{"compound": "In2AlAsSe3", "space_group": "Cm", "method": "r²SCAN and r²SCAN+rVV10", "total (electronic + ionic) dielectric constant": 10.9}